Within r2SCAN, quasi-harmonic to first order, nickel palladium phosphide (Ni2PdP) (Cmcm, orthorhombic) is found to have a r2SCAN-calculated average linear thermal expansivity at T = 300 K of 12.4 ppm/°C, a linear thermal expansivity α averaged from 300 K to 1000 K using the r2SCAN meta-GGA of 13.3 ppm/°C, a mode-averaged Grüneisen parameter at 300 K calculated with the r²SCAN functional of 2.26 and a (∂P/∂T)_V at 300 K (r2SCAN) of 7.21 MPa/K.